DFT results

r2SCAN meta-GGA predicts that an O atom (bonded to 2 In and 1 Ga at 1.82 to 2.18 Å) in low-density a-InGaZnO₄ (ρ = 4.75 g/cm³) (no defects, quench #7) (remark: such values missed their lab check; a learned potential made the glass) has a ¹⁷O QCC (C_Q) of 4.39 MHz and an EFG tensor asymmetry of 0.36.
r2SCAN meta-GGA gives an O atom (bonded to 2 In and 1 Zn; 2.83 Å from the defect) at an O vacancy holding one H (charge +1; as H on metal; the missing O was bonded to 2 In and 1 Zn; nearest metals Zn at 1.8 Å, In at 2.0 Å, In at 2.3 Å, In at 3.3 Å and Zn at 3.5 Å) in amorphous In-Ga-Zn oxide (In:Ga:Zn = 2:1:3) (remark: such values missed their lab check; a learned potential made the glass) a ¹⁷O QCC (C_Q) of 5.36 MHz and an EFG tensor asymmetry of 0.51.
LAK on r2SCAN geometries predicts that an O atom (bonded to 2 In and 2 Zn; to 3 In and 2 Zn without the defect; 2.84 Å from the defect) at an O vacancy holding one H (charge -1; as H on metal; the missing O was bonded to 1 In and 3 Zn; nearest metals Zn at 2.0 Å, Zn at 2.1 Å, Zn at 2.4 Å, In at 2.5 Å and Zn at 3.1 Å) in amorphous In-Zn oxide (In:Zn = 1:3) (remark: such values missed their lab check; a learned potential made the glass; it may ionize in a larger cell; metals trap two of the electrons, and in HSE06 such forms are almost never as stable as charge +1; includes a lasting rearrangement of the glass) has a ¹⁷O QCC (C_Q) of 1.50 MHz.
LAK on r2SCAN geometries predicts that an O atom (bonded to 1 In, 1 Ga and 1 Zn at 1.80 to 2.08 Å) in a-InGaZnO (In:Ga:Zn = 2:1:2) (no defects, quench #2) (remark: such values missed their lab check; a learned potential made the glass) has a ¹⁷O QCC (C_Q) of -5.16 MHz.
LAK on r2SCAN geometries gives an O atom (of a hydroxyl; neighbours Ga at 1.92 Å (which has 5 O), In at 2.29 Å (6 O), In at 2.43 Å (5 O); H at 1.004 Å; 1.0 Å from the defect) at interstitial H (charge -1; as a hydroxyl; nearest metals Ga at 2.4 Å, Zn at 2.6 Å, Zn at 2.6 Å, In at 2.8 Å and Ga at 2.9 Å) in a-InGaZnO (In:Ga:Zn = 2:2:1) (remark: such values missed their lab check; a learned potential made the glass; it may ionize in a larger cell; metals trap two of the electrons, and in HSE06 such forms are almost never as stable as charge +1; the sign means little, as η is near 1) a ¹⁷O QCC (C_Q) of -4.31 MHz and an EFG tensor asymmetry of 0.86.
r2SCAN meta-GGA gives an O atom (bonded to 3 In and 1 Zn; 2.69 Å from the defect) at interstitial H (charge -1; as a hydroxyl; nearest metals Ga at 2.3 Å, In at 2.5 Å, Ga at 2.6 Å, In at 2.8 Å and Ga at 2.9 Å) in a-InGaZnO (In:Ga:Zn = 1:2:1) (remark: such values missed their lab check; a learned potential made the glass; it may ionize in a larger cell; metals trap two of the electrons, and in HSE06 such forms are almost never as stable as charge +1; includes a lasting rearrangement of the glass) a ¹⁷O QCC (C_Q) of 2.37 MHz and an EFG tensor asymmetry of 0.73.
HSE06 on r2SCAN geometries predicts that an O atom (bonded to 3 In and 1 Ga; 3.57 Å from the defect) at interstitial H (charge +1; as a hydroxyl; nearest metals Ga at 2.4 Å, In at 2.7 Å, In at 2.8 Å, Ga at 2.9 Å and Zn at 3.0 Å) in amorphous In-Ga-Zn oxide (In:Ga:Zn = 2:1:1) (remark: such values missed their lab check; a learned potential made the glass) has a ¹⁷O QCC (C_Q) of 4.02 MHz.
LAK on r2SCAN geometries gives an O atom (bonded to 1 Ga and 2 Zn; 1.71 Å from the defect) at interstitial H (charge +1; as a hydroxyl; nearest metals Zn at 2.4 Å, Ga at 2.4 Å, Ga at 2.5 Å, Ga at 2.5 Å and Zn at 2.6 Å) in a-InGaZnO (In:Ga:Zn = 1:3:6) (remark: such values missed their lab check; a learned potential made the glass; includes a lasting rearrangement of the glass) a ¹⁷O QCC (C_Q) of 4.71 MHz.
LAK on r2SCAN geometries predicts that an O atom (bonded to 3 In and 2 Zn; 3.43 Å from the defect) at an O vacancy holding two H (charge +2; as one H on metal and a hydroxyl; the missing O was bonded to 2 In and 2 Zn; nearest metals Zn at 2.0 Å, In at 2.1 Å, In at 2.6 Å, Zn at 3.0 Å and Zn at 3.0 Å) in amorphous indium-zinc oxide (1:2 In:Zn) (remark: such values missed their lab check; a learned potential made the glass) has a ¹⁷O QCC (C_Q) of -1.60 MHz.
r2SCAN meta-GGA predicts that an O atom (bonded to 2 In and 1 Zn at 1.91 to 2.15 Å) in amorphous indium-zinc oxide (2:1 In:Zn) (no defects, quench #2) (remark: such values missed their lab check; a learned potential made the glass) has a ¹⁷O QCC (C_Q) of 4.63 MHz and an EFG tensor asymmetry of 0.38.
r2SCAN with semicore states predicts that an O atom (bonded to 4 Zn at 1.90 to 2.03 Å) in a-InGaZnO (In:Ga:Zn = 5:1:6) (no defects, quench #2) (remark: such values missed their lab check; a learned potential made the glass) has a ¹⁷O QCC (C_Q) of -3.54 MHz.
LAK on r2SCAN geometries gives an O atom (bonded to 2 In, 1 Ga and 1 Zn; to 2 In and 2 Zn without the defect; 2.77 Å from the defect) at interstitial H (charge -1; as a hydroxyl; nearest metals In at 2.7 Å, In at 2.8 Å, In at 2.9 Å, In at 3.0 Å and Zn at 3.1 Å) in a-InGaZnO (In:Ga:Zn = 3:1:1) (remark: such values missed their lab check; a learned potential made the glass; metals trap two of the electrons, and in HSE06 such forms are almost never as stable as charge +1; includes a lasting rearrangement of the glass) a ¹⁷O QCC (C_Q) of 3.97 MHz.
LAK on r2SCAN geometries predicts that an O atom (bonded to 3 In and 1 Ga; 3.53 Å from the defect) at an O vacancy (charge +2; the missing O was bonded to 3 In and 1 Ga; nearest metals Ga at 1.6 Å, In at 2.1 Å, In at 2.5 Å, In at 2.8 Å and In at 3.3 Å) in a-InGaZnO (In:Ga:Zn = 4:1:1) (remark: such values missed their lab check; a learned potential made the glass; the sign means little, as η is near 1) has a ¹⁷O QCC (C_Q) of -1.39 MHz.
LAK on r2SCAN geometries predicts that an O atom (bonded to 2 In and 2 Zn at 1.91 to 2.21 Å) in a-InGaZnO (In:Ga:Zn = 10:1:1) (no defects, quench #2) (remark: such values missed their lab check; a learned potential made the glass) has a ¹⁷O QCC (C_Q) of 2.73 MHz.
LAK on r2SCAN geometries predicts that an O atom (bonded to 3 In and 1 Ga; 3.42 Å from the defect) at an O vacancy (charge 0; the missing O was bonded to 1 In and 2 Ga; nearest metals Ga at 2.0 Å, In at 2.1 Å, Ga at 2.3 Å, In at 2.4 Å and In at 3.2 Å) in amorphous indium-gallium oxide (2:1 In:Ga) (remark: such values missed their lab check; a learned potential made the glass) has a ¹⁷O QCC (C_Q) of 1.44 MHz.
LAK on r2SCAN geometries predicts that an O atom (bonded to 2 In, 1 Ga and 1 Zn; 3.41 Å from the defect) at interstitial H (charge -1; as a hydroxyl; nearest metals Zn at 2.5 Å, In at 2.7 Å, In at 2.7 Å, In at 2.9 Å and Ga at 3.1 Å) in amorphous In-Ga-Zn oxide (In:Ga:Zn = 4:2:3) (remark: such values missed their lab check; a learned potential made the glass; it may ionize in a larger cell; metals trap two of the electrons, and in HSE06 such forms are almost never as stable as charge +1) has a ¹⁷O QCC (C_Q) of -2.70 MHz.